First-principles data

Within r2SCAN with HSE06 band edges, a Cl-on-S substitution (Cl_{S}) in Cd3BeS4 [P-43m, cubic] (under the most favorable growth conditions for the defect) (remark: further charges may be stable) is found to have an E_f(q = +1, E_F = E_VBM) of -1.43 eV and an E_f(q = -1, E_F = E_VBM) of 3.81 eV.